{"compound": "monoclinic ZrO2", "system": "Sr_Zr–Va_O center, charge -1, spin 1/2, on the O site with 3 Zr at a mean 2.09 Å, about C1 symmetry, nucleus: Zr with 6 O at 2.07 to 2.18 Å, with the most spin", "method": "DD-PBE0 on HSE06 geometries", "remark": "hardly checked against measurements for such a metal; the orbital term is left out, and may be large; the isotropic part lacks core polarization", "⁹¹Zr anisotropic hyperfine coupling constant b (A∥ = a + 2b) [MHz]": -15.0}